Simulation summary

Q: What does DFT (r2SCAN) give for interstitial-type O defect near the interface of an orthorhombic HfO2(100) layer on non-crystalline SiO2 (1.3 Å into the amorphous SiO2 from interface 1, bonded to 1 O + 1 Si at charge 0, bonded to 1 Hf + 1 Si at charge -2) (remark: one site in one model; a metastable level in HSE06; the same calculation in HSE06 missed its lab check)?
A: The transition level above valence band of orthorhombic HfO2 (0/-1) is 1.73 eV and the transition level above valence band of orthorhombic HfO2 (-1/-2) is 0.81 eV.